Calculated properties

1. PtZrTiS₆, 2D sheet, isotropic in-plane strain of +0.75%: PBE ionisation energy 6.21 eV
2. ordered GaSe₀.₅S₀.₅, 2D sheet: PBE (remark: doubtful) ionisation energy 5.89 eV
3. PtS₂, 2D sheet: PBE ionisation energy 6.34 eV
4. SbAlSeTe₂, 2D sheet: PBEsol (remark: doubtful) ionisation energy 4.50 eV
5. CaZnCl₄, 2D sheet, isotropic in-plane strain of +1.5%: revPBE+D3 ionisation energy 7.81 eV
6. CdSeMoO₆, 2D sheet, isotropic in-plane strain of +1.5%: PBEsol ionisation energy 8.44 eV
7. CuBr, 2D sheet: r2SCAN ionisation energy 5.43 eV
8. ordered In₀.₅Ga₀.₅Se, 2D sheet, +1.6% uniaxial strain along the shortest lattice vector: PBE (remark: doubtful) ionisation energy 5.82 eV
9. HfZr₂Se₆, 2D sheet: HSE06 ionisation energy 5.99 eV
10. PtSSe, 2D sheet, isotropic in-plane strain of -2%: LDA+SOC (remark: doubtful) ionisation energy 6.33 eV
11. WPCl, 2D sheet, isotropic in-plane strain of +2%: PBE (remark: doubtful) ionisation energy 6.17 eV
12. WSSe, 2D sheet, isotropic in-plane strain of -1%: PBEsol (remark: doubtful) ionisation energy 5.79 eV
13. WMoO6, sheet: PBEsol (remark: doubtful) ionisation energy 8.82 eV
14. MgPbO₂, 2D sheet: PBEsol (remark: doubtful) ionisation energy 4.23 eV
15. Ge₂SbAlS₅, 2D sheet, isotropic in-plane strain of +0.8%: PBE (remark: doubtful) ionisation energy 4.95 eV
16. GeC, 2D sheet: PBE+D3 ionisation energy 4.46 eV
17. AsSbSe3, sheet: PBEsol (remark: doubtful) ionisation energy 5.27 eV
18. HgGeS₂, 2D sheet, keeping the HgGeSe₂ lattice: PBE (remark: doubtful) ionisation energy 5.87 eV
19. SbScSeTe₂, 2D sheet: PBE (remark: doubtful) ionisation energy 4.40 eV
20. ordered W₀.₅Mo₀.₅Se₂, 2D sheet, +3.6% in-plane uniaxial strain perpendicular to the shortest lattice vector: PBEsol ionisation energy 5.32 eV
21. Bi₂Te₂S, 2D sheet, isotropic in-plane strain of +2%: PBE0@PBE ionisation energy 6.31 eV
22. InTe, 2D sheet: PBEsol ionisation energy 5.42 eV
23. SnBiSbTe4, sheet, +3% biaxial strain in its plane: PW91 ionisation energy 5.31 eV
24. ordered WSe₁.₅Te₀.₅, 2D sheet: PBE (remark: doubtful) ionisation energy 4.76 eV